Calculated properties

the study of adsorption in HSE06 (starting from r2SCAN's structures) run on monoclinic thulium tantalate [P2/c, #13], (010) surface finished: energy of adsorption of OH from the Heyd–Scuseria–Ernzerhof (HSE06) functional = 2.29 eV